DFT results

substitutional O at the Si site 5.0 Å below the Ni/Si-terminated NiSi(010) surface (shortest axis b, longest axis c, oxygen relaxes out of the lattice site) was studied in BEEF-vdW on rescaled rev-vdW-DF2 geometries (remark: the same calculation in rev-vdW-DF2 missed its lab check on pure metals), where its substitutional formation energy E_f (μ_O from gaseous H2O minus H2, μ_Si from bulk solid Si) equals 2.99 eV.
Within ωB97M-V/C-PCM//B3LYP-D4, hydrolysis of the Zr–O bond in the ZrO2 cluster model Zr(OH)3-OZr(OH)3 by H2O in aqueous solution (model with 3 extra explicit waters, bond hydrolysis in pure water) (remark: this method missed its lab check; includes the metal's uptake of water; the metal may hold too few waters; forms with a further bridge, which can be much lower, were left out) is found to have a Gibbs free energy of the reactant complex relative to the separated reactants at 25 °C of -101.5 kJ/mol, a G(TS) − ΣG(isolated reactants) for Zr–O bond cleavage at 25 °C of -33.9 kJ/mol and a relative free energy of the product complex (PC) at 25 °C, with the sum of the isolated reactants set to zero of -34.0 kJ/mol.
Within r2SCAN + Boltzmann transport, fcc Cu(100) dosed at random with N to 4.9 atoms/nm² and then annealed (averaged over 2 configurations, surface cell area 102 Å²) (remark: this method missed its lab check; some of the deposited atoms didn't stay) is found to have a diffuse scattering fraction 1 - p (0 for specular scattering) of 0.641 and an excess resistivity × film thickness per surface, thick-film limit of 7.31 μΩ cm nm.
Within DFT (r2SCAN), an Al self-interstitial in AlAu (P2_1/m, No. 11) (cell_angle_beta 92) (remark: not checked against measurements; a lower path may exist) is found to have a migration volume Vm across (001) of 8.0 Å^3, an attempt frequency ν* from harmonic transition-state theory (Vineyard), across (001) of 0.25 THz and a magnitude of the saddle's imaginary frequency across (001) of 1.0 THz.
the fourth transition state in the aqueous cleavage of the Si-N bond of SiH(NH2)2-NHSiH3 (a cluster model of hydrogen-rich nitride or polysilazane) by HF (3 further explicit waters, etchant at 1 mol/L, associative path; at this point: H transfer) was studied in ωB97M-V/SMD//B3LYP-D4, where its Si-N Wiberg bond order (bond to the leaving group) equals 0.51, its intrinsic atomic orbital (IAO) charge on the Si center equals 1.56 e and its net atomic charge of the leaving N from IAO population analysis equals -1.02 e.
CH3C(C)O* + O* -> CH2C(C)O* + OH* on Ru (10-15) was studied in harmonic transition-state theory on optB88-vdW//rev-vdW-DF2 (remark: the same calculation in rev-vdW-DF2 missed its lab check on barriers), where its log10 of the forward rate constant in s⁻¹ at 200 °C, per site at unit coverages equals 0.1, its log10 of the forward rate constant in s⁻¹ at 300 °C, per site at unit coverages equals 2.3, its log10 of the forward rate constant in s⁻¹ at 400 °C, per site at unit coverages equals 3.9 and its lg(k_rev/s⁻¹) at 300 °C, site-normalised, unit coverages equals 3.1.
Within r2SCAN-D4//ωB97X-D3(BJ), dissociative ionization of gaseous CClBrI into CClI + Br⁺ + 2 e⁻ by electron impact (remark: not checked against measurements) is found to have a thermodynamic energy threshold E_thr at 0 K of 14.33 eV.
Within DFT (r2SCAN), a Ga atom (bonded to 5 O; 3.94 Å from the defect) at interstitial H (charge -1; as H on metal; nearest metals Ga at 1.6 Å, Zn at 1.8 Å, Zn at 2.9 Å, Ga at 3.1 Å and Zn at 3.5 Å) in am-InGaZnO4 (remark: not checked against measurements; a learned potential made the glass; usually not the lowest form at this charge; includes a lasting rearrangement of the glass; without the cell's charged background, about 0.2 eV higher per unit of positive charge; with the core hole its sign may differ) is found to have an initial-state Ga 1s core-level shift (CLS) from the mean Ga binding energy in the defect-free film of -0.03 eV and a ΔEB(Ga 1s, initial state) with respect to the same site in the defect-free cell of 0.20 eV.
Within TASK on r2SCAN geometries, 4H-SiC (P63mc) doped with boron to 3.0×10²¹ cm⁻³ (6.25% of the carbon sites) (periodic supercell, dopant charge state q = 0, k site next to 4 Si, undoped r2SCAN cell parameters, site point group 3m, SOC not included) (remark: not checked against measurements; another form is close in energy, and other methods may prefer it; its carriers are neither clearly free nor bound; the valence band edge is ill-defined) is found to have a calculated mean height above the valence band edge of the minority-spin impurity band in the forbidden gap of 0.35 eV, a calculated E_bottom(in-gap impurity band, minority spin) − E_VBM of -0.24 eV, a calculated in-gap impurity band (IB) upper edge for minority spin (VBM = 0) of 0.97 eV, a filling fraction of the minority-spin dopant-induced band in the bandgap of 41 %, a B character of the minority-spin in-gap impurity band of 26 % and a weight of the minority-spin in-gap impurity band on the neighbors of B of 28 %.
Within DFT-LDA, polar orthorhombic (Pca21) HfO2 with Ti on 6.25% of the cation sites ((001) film at -3% biaxial strain, one quasi-random Hf30Ti2O64 cell) (remark: not checked against measurements) is found to have a mean static dielectric constant at fixed strain of 20.6, an out-of-plane static dielectric constant at fixed strain of 21.1, a one third of the trace of the optical dielectric tensor of 5.35, a static dielectric tensor component ε11 at fixed strain, with 1 along the long axis a of 18.5, a clamped static relative permittivity along b of 22.1 and a κ along the polar axis c (static, fixed strain) of 21.1.
Within DFT (r2SCAN), GaN in the P63mc structure containing 6.1×10²⁰ silicon impurities per cubic centimeter on 1.39% of the nitrogen lattice positions (non-SOC calculation, ordered array of neutral impurities, host at its undoped r2SCAN lattice constants) (remark: not checked against measurements) is found to have a host-core-aligned shift of the conduction band minimum (CBM) with doping of 0.064 eV, an unfolded weight at the conduction band edge Ec of 96 %, a Si share of the CB edge of 0.5 % and an exchange splitting of the conduction band minimum (minority minus majority spin) of 0.008 eV.
the gas-phase reaction GaMe2(NEtMe) → GaMe2 + NEtMe was studied in PBE0-D3(BJ), where its initial-state Ga-N bond length for the ligand that is lost equals 1.825 Å, its total bond order to the leaving ligand (Wiberg-Mayer analysis) equals 1.00, its relaxed force constant of the breaking bond equals 348 N/m, its Bader charge of the leaving ligand in the reactant equals -0.55 e and its electronic dissociation energy to unrelaxed fragments equals 343 kJ/mol.
Within ωB97M-V//ωB97X-D3(BJ), the ZrCl2I + Cl⁻ channel of DEA to gaseous ZrCl3I (remark: not checked against measurements) is found to have a thermodynamic energy threshold E_thr at 0 K of 1.25 eV.
An In atom (bonded to 6 O; to 5 O without the defect; 3.85 Å from the defect) at an O vacancy holding one H (charge -1; as H on metal; the missing O was bonded to 3 In; nearest metals In at 2.1 Å, In at 2.2 Å, In at 2.3 Å, In at 2.6 Å and In at 3.6 Å) in amorphous phase of In-Ga-Zn-O with 10:1:1 cation stoichiometry was studied in DFT (r2SCAN) (remark: not checked against measurements; a learned potential made the glass; it may ionize in a larger cell; metals trap two of the electrons, and in HSE06 such forms are almost never as stable as charge +1; without the cell's charged background, about 0.2 eV higher per unit of positive charge; with the core hole its sign may differ), where its initial-state In 1s core-level shift (CLS) from the mean In binding energy in the defect-free film equals -0.50 eV and its ΔEB(In 1s, initial state) with respect to the same site in the defect-free cell equals -0.57 eV.
Dicarbonyl(cyclopentadienyl)(ethyl)ruthenium adsorbed on a full inhibitor layer of acetic acid (bound by AcOH + NH2* → C2H3O2* + NH3; 4.3 per nm²), less one molecule per cell, on amorphous Si3N4 with surface densities of 4.3 NH2 and 4.3 NH per nm² (simulation cell cross-section 1.16 nm²) was studied in ωB97M-V//r2SCAN+rVV10 (remark: not checked against measurements; one patch of a glass that a learned potential made; the slab has a lower form), where its adsorption energy for molecular (undissociated) adsorption, negative if favorable equals -0.94 eV.
Within DD-PBE0 on HSE06 geometries, Sb replacing Zr in baddeleyite (ZrO2) (charge 0, spin 1/2, about C1 symmetry, nucleus: Zr with 7 O at 2.05 to 2.28 Å, 3.89 Å from the atom with the most spin) (remark: this charge is never the stable one; the isotropic part is numerically unsure by about 3 MHz; the isotropic part lacks core polarization) is found to have an isotropic component of the ⁹¹Zr hyperfine tensor of -5.96 MHz.